Calculated properties

SevenNet-0 (machine-learned potential) predicts that Ti₃VO₈ (#71) (-1.5% (100) biaxial strain) has a volume per atom of 10.4 Å³/atom. MACE-MPA-0+D3(BJ) (machine-learned potential) predicts that SrWO4 (P2/c) (-1.5% uniaxial strain along [001]) has a volume per atom of 14.3 Å³/atom. HSE06 gives LaMn₂SiN (#63) (+1.5% [100] uniaxial strain) (remark: doubtful: the k-points may have missed a band edge, or a crossing of bands) a calculated minimum direct band gap of 0.232 eV. HSE06+D3 gives CS2 (P42/mnm) a conduction-band effective mass of 1.54 m0. WC predicts that CuZn₅ (#65) has a calculated band gap of 0.00 eV. SG4 predicts that Y₃C₂ (#166) (P = 5 GPa) has a calculated band gap of 0.00 eV. LDA gives CaVI₄ (#10) a net magnetization of 0.50 μB/atom. WC gives CuAlS₂ (#166) (remark: doubtful: it includes the strain energy of another functional's geometry) an E_form of -0.75 eV atom⁻¹. r²SCAN gives spinel CuRh2S4 (Fd-3m) an E_form of -0.58 eV atom⁻¹. BEEF-vdW gives Zr₃NiGe₂Si₂ (#25) (P = 5 GPa) a near-Fermi-level density of states (DOS, window half-width ≈ 0.2 eV) of 0.396 states/eV per atom. SOGGA gives PbSnZnSe₃ (#11) a conduction-band effective mass of 0.23 m0. r2SCAN-L predicts that InAl₄P₄Sb (#160) (+1% (0001) biaxial strain) has a calculated minimum direct band gap of 0.992 eV. r²SCAN predicts that Pb₂ZnSTe₂ (#139) has a harmonic average of the effective mass of holes over crystal directions of 0.171 m0. SevenNet-0 (machine-learned potential) gives V₃NbFe₂ (#123) (remark: doubtful: it relaxed to a cell whose proportions differ from the given one's by over 8%) an E_form of -0.11 eV atom⁻¹. GGA-PBEsol predicts that Ba₂HfTaO₆ (#123) (-2% (110) biaxial strain) has a calculated band gap of 0.00 eV. WC gives Ba₂TiSnO₆ (#123) (remark: doubtful) a harmonic average of the effective mass of holes over crystal directions of 1.074 m0.